DFT results

crystal; symmetry; theory; average volume per atom [Å^3/atom]
Ac2NiNpO8; P-1; r2SCAN+U; 15.0